Task: estimate the DFT (r2SCAN) result for InMgSi (No. 2).
Answer: formation energy per atom -0.04 eV/atom

Q: What does DFT (r2SCAN) give for CaRh2Se4 (Pnma)?
A: The density is 6.60 g/cm^3 and the atomization energy per atom is 4.27 eV/atom.

Q: What does DFT (r2SCAN) give for a NiAs-type VTe(10-10) slab (No. 194)?
A: The surface energy σ is 0.83 J/m^2.

Q: What does DFT (r2SCAN) give for a CuIrHf2(110) slab (No. 225)?
A: The surface energy σ is 1.71 J/m^2.

Task: estimate the DFT (r2SCAN) result for W2Zr3N3 (No. 129).
Answer: G 161 GPa and modulus of elasticity 404 GPa

Q: What does hybrid DFT (HSE06) give for rock-salt CrN (Fm-3m)?
A: The calculated bandgap is 1.47 eV.

Task: estimate the HSE06+D3 result for B6C2F12 (No. 148).
Answer: calculated lowest direct bandgap 8.40 eV, density 2.02 g/cm^3 and E_compound − E_competing phases 54 meV atom⁻¹

Task: estimate the r2SCAN+U result for VOF (No. 4).
Answer: formation energy per atom -2.77 eV/atom

Q: What does DFT (r2SCAN) give for SnBa4C3 (No. 11)?
A: The density is 4.83 g/cm^3, the E_compound − E_competing phases is 38 meV atom⁻¹ and the atomization energy per atom is 4.62 eV/atom.

Task: estimate the r2SCAN+U result for Mo2Bi2O7 (No. 9).
Answer: formation energy per atom -1.75 eV/atom

Q: What does DFT (r2SCAN) give for Al2PdMn (No. 139)?
A: The V/N is 14.1 A^3/atom.

Task: estimate the r2SCAN+rVV10 result for Mg5Se3 (No. 139).
Answer: net magnetization 0.00 μ_B/atom

Q: What does DFT (r2SCAN) give for Sn3Rh3Fe2Ti2Zr (No. 156)?
A: The V/N is 16.7 A^3/atom.

Q: What does DFT (r2SCAN) give for PdNiP (No. 189)?
A: The formation energy per atom is -0.47 eV/atom.

Q: What does DFT (r2SCAN) give for TiVF6 (Fm-3m)?
A: The largest local moment is 1.99 μB, the saturation magnetic polarisation Js is 0.00 T and the energetic preference for ferromagnetism over the lowest-lying alternative ordering is -2 meV per magnetic atom.

Task: estimate the DFT (r2SCAN) result for CaBi2SiO6 (P42/mcm).
Answer: V/N 15.6 A^3/atom